We ran r²SCAN molecular dynamics on the recoil ejection of SO3 from the surface of monolayer of MoS2, then modified (S replaced by 2 O: 5.7 per nm²) (kick along the outward normal to the group SO3 as a whole with ligands that it shared with its neighbours, which has 1 S-O and 1 O-Mo bonds to the surface and whose S lies 0.71 Å below the highest atom, 1.40 nm² cell at 0 K, one trajectory after a recoil of 2.007 eV) (remark: may be off, as the trajectory didn't conserve energy well) and found that its gain in potential energy (at 29.04 fs) is 1.08 eV, its gain in potential energy (at 74.04 fs) is 0.65 eV, its gain in potential energy (at 122.04 fs) is 0.30 eV, its gain in potential energy (at 179.04 fs) is 0.57 eV and its gain in potential energy (at 236.04 fs) is 0.81 eV. We ran r²SCAN molecular dynamics on one impact of a neutral 5 eV H atom on monoclinic-phase HfO2(-111) without adsorbates (incidence: normal, impact parameters: 0.80 Å (O, 1.2 Å deep) and 1.59 Å (Hf, 1.2 Å deep), slab temperature: 0 K, depth origin: topmost host atom, positive downward) (remark: the total energy wasn't well conserved; one trajectory, not a mean) and found that its gain in potential energy (at 235.2 fs) is 2.22 eV. We ran r²SCAN molecular dynamics on one impact of a neutral 4 eV Xe atom on uncovered Pt(111) substrate (angle to normal: 45°, impact parameters: 0.89 Å and 1.11 Å (two top-layer Pt atoms), slab temperature: 0 K, depth origin: topmost host atom, positive downward) (remark: one trajectory, not a mean) and found that its gain in potential energy (at 148.4 fs) is 1.94 eV, its gain in potential energy (at 178.4 fs) is 1.09 eV, its gain in potential energy (at 214.4 fs) is 1.16 eV, its gain in potential energy (at 250.4 fs) is 1.05 eV, its gain in potential energy (at 322.4 fs) is 0.76 eV and its gain in potential energy (at 358.4 fs) is 0.67 eV. When one impact of a neutral 25 eV Xe atom on CH3-functionalized amorphous SiO2 (4.1 Si-CH3 per nm²) (normal incidence, aimed 0.1 Å from the highest Si atom, on a line passing 1.28 Å from H 1.7 Å above the top and 1.40 Å from C 0.8 Å above the top, slab at 0 K, depth measured below the host's highest atom, negative above it) is calculated with r²SCAN molecular dynamics (remark: the total energy wasn't well conserved; one trajectory, not a mean; a learned potential made the glass), the gain in potential energy (at 64.3 fs) is 10.35 eV, the gain in potential energy (at 74.8 fs) is 11.97 eV, the gain in potential energy (at 155.8 fs) is 14.92 eV, the gain in potential energy (at 236.5 fs) is 13.27 eV, the gain in potential energy (at 357.6 fs) is 7.20 eV and the gain in potential energy (at 438.6 fs) is 5.97 eV. We ran r²SCAN molecular dynamics on the recoil ejection of H from the surface of H-modified Mo(110) (10.7 H nm⁻² added to the bare surface) (single recoil event of 3.305 eV, outermost H knocked outward at 0° to the surface normal, 3 H-Mo bonds to the substrate, 0.84 nm² supercell at 0 K) and found that its gain in potential energy (at 2.2 fs) is 0.53 eV, its gain in potential energy (at 4.75 fs) is 1.56 eV, its gain in potential energy (at 7.53 fs) is 2.37 eV, its gain in potential energy (at 12.43 fs) is 2.89 eV and its gain in potential energy (at 19.59 fs) is 3.07 eV. We ran r²SCAN molecular dynamics on one impact of a neutral 15 eV Ar atom on (100) surface of silicon, initially bare with p(2×2) buckled dimers, after addition of 10.2 chlorine atoms per square nanometer (θ = 0°, impact point 0.1 Å from the uppermost Si atom, impact parameter 1.85 Å to an Cl at +1.0 Å and 0.10 Å to an Si at 0 Å relative to the top, T_s = 0 K, depth positive below the highest host atom, negative above) (remark: one trajectory, not a mean) and found that its gain in potential energy (at 1.3 fs) is -0.02 eV, its gain in potential energy (at 8.9 fs) is 0.09 eV, its gain in potential energy (at 16.7 fs) is 0.95 eV, its gain in potential energy (at 24.9 fs) is 4.28 eV, its gain in potential energy (at 35.9 fs) is 9.31 eV and its gain in potential energy (at 38.4 fs) is 9.31 eV. We ran r²SCAN molecular dynamics on the recoil ejection of WO from the surface of O-modified W(110) (4.7 O nm⁻² added to the bare surface) (WO incl. shared ligands, outward surface-normal recoil of 16.07 eV (one trajectory), 10 W-W, 1 W-O, 2 O-W surface bonds, W 1.15 Å below the top atom, 0.85 nm² cell, 0 K) and found that its gain in potential energy (at 133.54 fs) is 11.57 eV, its gain in potential energy (at 166.64 fs) is 12.72 eV and its gain in potential energy (at 207.06 fs) is 11.79 eV. We ran r²SCAN molecular dynamics on the recoil ejection of GaCl from the surface of GaN(0001), with three Cl for every four top Ga atoms (kick along the outward normal to the group GaCl as a whole with ligands that it shared with its neighbours, which has 3 Ga-N, 1 Ga-Cl and 1 Cl-Ga bonds to the surface and whose Ga lies 2.12 Å below the highest atom, 1.05 nm² cell at 0 K, one trajectory after a recoil of 8.724 eV) (remark: may be off, as the trajectory didn't conserve energy well) and found that its gain in potential energy (at 201.44 fs) is 6.34 eV, its gain in potential energy (at 274.42 fs) is 6.71 eV, its gain in potential energy (at 395.12 fs) is 6.79 eV and its gain in potential energy (at 456.87 fs) is 6.38 eV. When the recoil ejection of AlF2 from the surface of a-Al2O3 with OH (reconstructed) + 5.4 HF nm⁻² (AlF2 launched outward along the surface normal with 10.2 eV, all its atoms moving at one velocity, 2 Al-O and 1 Al-F surface bonds, Al 1.29 Å below the highest atom, 1.11 nm² cell at 0 K, single run) is calculated with r²SCAN molecular dynamics (remark: may be off, as the trajectory didn't conserve energy well; a learned potential made the glass), the gain in potential energy (at 135.04 fs) is 6.16 eV, the gain in potential energy (at 165.04 fs) is 5.53 eV, the gain in potential energy (at 189.19 fs) is 5.67 eV, the gain in potential energy (at 221.09 fs) is 6.50 eV and the gain in potential energy (at 269.17 fs) is 5.76 eV. We ran r²SCAN molecular dynamics on the recoil ejection of Ga from the surface of clean GaSb(110) surface (single trajectory, Ga bonded to 3 Sb atoms of the slab and 0.77 Å lower than the highest atom, given 5.505 eV of kinetic energy along the outward normal, 1.58 nm² supercell, T = 0 K) and found that its gain in potential energy (at 14.65 fs) is 0.60 eV, its gain in potential energy (at 27.32 fs) is 1.38 eV, its gain in potential energy (at 44.29 fs) is 2.04 eV, its gain in potential energy (at 62.57 fs) is 2.27 eV, its gain in potential energy (at 78.45 fs) is 2.53 eV and its gain in potential energy (at 98.88 fs) is 2.99 eV. When one impact of a neutral 5 eV H atom on NH2/NH-terminated amorphous Si3N4 after structural rearrangement (along the normal, aimed 0.1 Å from the highest Si atom, closest distance of the line 0.60 Å to H 0.7 Å above the top and 0.66 Å to N at the top, with the slab at 0 K, depths taken from the host's highest atom, positive beneath, negative above) is calculated with r²SCAN molecular dynamics (remark: one trajectory, not a mean; a learned potential made the glass), the gain in potential energy (at 0.3 fs) is -0.01 eV, the gain in potential energy (at 2.3 fs) is -0.01 eV, the gain in potential energy (at 4.4 fs) is 0.06 eV, the gain in potential energy (at 6.4 fs) is 0.65 eV, the gain in potential energy (at 8.5 fs) is 2.14 eV and the gain in potential energy (at 8.9 fs) is 2.21 eV. We ran r²SCAN molecular dynamics on one impact of a neutral 25 eV Ar atom on clean TiN(100) surface (incident perpendicular to a 0 K slab, targeted 0.1 Å from the middle of the widest opening between the top atoms, undeflected path passing 1.40 Å from one top N atom and 1.58 Å from another, depths positive below and negative above the uppermost host atom) (remark: one trajectory, not a mean) and found that its gain in potential energy (at 204.4 fs) is 8.15 eV and its gain in potential energy (at 246.3 fs) is 7.65 eV. When the recoil ejection of Ru from the surface of O-modified Ru(0001) (4.0 O nm⁻² added to the bare surface) (single MD trajectory, 9.804 eV outward normal recoil of Ru (9 Ru-Ru, 1 Ru-O surface bonds, depth 1.13 Å below the top atom), cell area 0.76 nm², 0 K) is calculated with r²SCAN molecular dynamics, the gain in potential energy (at 127.15 fs) is 8.12 eV and the gain in potential energy (at 163.15 fs) is 8.49 eV. When the recoil ejection of P from the surface of clean GaP(110) surface (single trajectory, P bonded to 4 Ga atoms of the slab and 2.13 Å lower than the highest atom, given 11.29 eV of kinetic energy along the outward normal, 1.25 nm² supercell, T = 0 K) is calculated with r²SCAN molecular dynamics, the gain in potential energy (at 65.72 fs) is 7.20 eV, the gain in potential energy (at 77.92 fs) is 7.63 eV, the gain in potential energy (at 96.17 fs) is 8.46 eV, the gain in potential energy (at 115.81 fs) is 8.45 eV and the gain in potential energy (at 135.89 fs) is 7.91 eV. When one impact of a neutral 25 eV Ar atom on uncovered Cu(111) substrate (normal incidence, impact parameters 1.39 and 1.43 Å to two top-layer Cu atoms, slab at 0 K, depth measured from the topmost host atom, positive inward) is calculated with r²SCAN molecular dynamics (remark: one trajectory, not a mean), the gain in potential energy (at 528 fs) is 6.72 eV. We ran r²SCAN molecular dynamics on the recoil ejection of Ga from the surface of rearranged form of bare β-Ga2O3(010) (kick 50° from the outward normal at a random open azimuth to the Ga atom, which has 4 Ga-O bonds to the surface and lies 0.29 Å below the highest atom, 1.37 nm² cell at 0 K, one trajectory after a recoil of 20.55 eV) and found that its gain in potential energy (at 97.96 fs) is 9.47 eV, its gain in potential energy (at 117.53 fs) is 10.00 eV and its gain in potential energy (at 139.33 fs) is 10.54 eV. When one impact of a neutral 50 eV Ar atom on bare p(2×2)-reconstructed Si0.5Ge0.5(100) surface with buckled dimers (incident along the normal, aimed at a point 0.1 Å from the highest atom, which is Ge, on a line that passes 0.09 Å from Ge at the top and 1.84 Å from Ge 1.7 Å below the top, slab at 0 K, depths below the host's highest atom, negative above it) is calculated with r²SCAN molecular dynamics (remark: one trajectory, not a mean), the gain in potential energy (at 0.8 fs) is 0.00 eV, the gain in potential energy (at 5 fs) is 0.13 eV, the gain in potential energy (at 9.2 fs) is 0.92 eV, the gain in potential energy (at 13.5 fs) is 4.49 eV, the gain in potential energy (at 18.2 fs) is 25.26 eV and the gain in potential energy (at 19.3 fs) is 31.35 eV. We ran r²SCAN molecular dynamics on the recoil ejection of AlH from the surface of H-modified Al(111) (3.6 H nm⁻² added to the bare surface) (3.645 eV of recoil energy imparted along the outward normal to the entire AlH moiety, attached via 6 Al–Al bonds with its Al lying 1.61 Å beneath the topmost atom, 0.83 nm² simulation cell, 0 K, single run) and found that its gain in potential energy (at 10.19 fs) is 0.08 eV, its gain in potential energy (at 21.2 fs) is 0.43 eV, its gain in potential energy (at 33.24 fs) is 1.11 eV, its gain in potential energy (at 46.35 fs) is 1.87 eV, its gain in potential energy (at 61.75 fs) is 2.52 eV and its gain in potential energy (at 85.95 fs) is 3.01 eV. We ran r²SCAN molecular dynamics on one impact of a neutral 5 eV Cl atom on one-layer-thick 2D WS2 (normal incidence, on a line 0.49 Å from S at the top and 1.42 Å from W 1.6 Å below the top, slab at 0 K, depth measured down from the highest host atom, negative above it) (remark: one trajectory, not a mean) and found that its gain in potential energy (at 1.3 fs) is -0.30 eV, its gain in potential energy (at 13 fs) is -0.47 eV, its gain in potential energy (at 24.4 fs) is -0.66 eV, its gain in potential energy (at 36.1 fs) is 0.51 eV, its gain in potential energy (at 44.6 fs) is 2.41 eV and its gain in potential energy (at 70.2 fs) is 2.82 eV. We ran r²SCAN molecular dynamics on the recoil ejection of GeF from the surface of germanium (100) (clean p(2×2) asymmetric-dimer starting surface, HF uptake 1.6 nm⁻²) (6.676 eV of recoil energy imparted along the outward normal to the entire GeF moiety, attached via 3 Ge–Ge bonds with its Ge lying 1.68 Å beneath the topmost atom, 1.28 nm² simulation cell, 0 K, single run) and found that its gain in potential energy (at 145.3 fs) is 4.74 eV, its gain in potential energy (at 179.8 fs) is 5.10 eV and its gain in potential energy (at 220.3 fs) is 5.29 eV. We ran r²SCAN molecular dynamics on the recoil ejection of O from the surface of bare tetragonal SrTiO3(001), SrO-ended (kick along the outward normal to the O atom, which has 1 O-Ti and 4 O-Sr bonds to the surface and is outermost, 1.21 nm² cell at 0 K, one trajectory after a recoil of 10.05 eV) (remark: the fragment may still share charge with the slab where its flight was stopped) and found that its gain in potential energy (at 4.98 fs) is 1.03 eV, its gain in potential energy (at 10.36 fs) is 2.55 eV, its gain in potential energy (at 15.29 fs) is 3.75 eV, its gain in potential energy (at 21.96 fs) is 4.96 eV, its gain in potential energy (at 29.52 fs) is 5.59 eV and its gain in potential energy (at 36.47 fs) is 5.80 eV.